Calculated properties

Compound & Symmetry & Method & Result \\
\hline
rhombohedral thulium & R3̄m & r²SCAN & imaginary part of the interband dielectric function at 3 eV 13; imaginary part of the interband dielectric function at 5 eV 3.4 \\
monoclinic Na3 O8 P2 Sc1 & C2/m & r²SCAN + spin-orbit coupling & VB spin splitting 0.00 meV; spin-splitting parameter α of the valence band 0.00 eV Å; spin splitting of the conduction band 0.00 meV; k-linear conduction-band spin-splitting coefficient 0.00 eV Å \\